Simulation summary

HSE06+SOC predicts that InAs0.9375Sb0.0625/AlAs0.0625Sb0.9375 on GaSb(001) has a conduction band offset of AlAs0.0625Sb0.9375 with respect to InAs0.9375Sb0.0625 of 1.39 eV, a valence band offset of InAs0.9375Sb0.0625 with respect to AlAs0.0625Sb0.9375 of -0.0950 eV, a computed bandgap of InAs0.9375Sb0.0625 of 0.201 eV and a computed bandgap of AlAs0.0625Sb0.9375 of 1.50 eV.
a dielectric-dependent hybrid+SOC gives the β-Al1.25In0.25Ga0.5O3/β-In0.5Al1.5O3 interface, coherently strained to (001)-oriented β-Ga2O3 a conduction band offset of β-In0.5Al1.5O3 with respect to β-Al1.25In0.25Ga0.5O3 of 0.194 eV, a computed bandgap of β-Al1.25In0.25Ga0.5O3 of 5.92 eV and a computed bandgap of β-In0.5Al1.5O3 of 6.11 eV.